First-principles data

[r2SCAN+rVV10] an SnS-type monolayer of PbGeSSe (Ge and S above, Pb and Se below), in a form that is relaxed from a start with the two planes slid opposite ways, and the metals close together between the chalcogens, on the polar form's lattice (remark: not checked against measurements): energy relative to the polar phase = 202.63 meV per 4-atom cell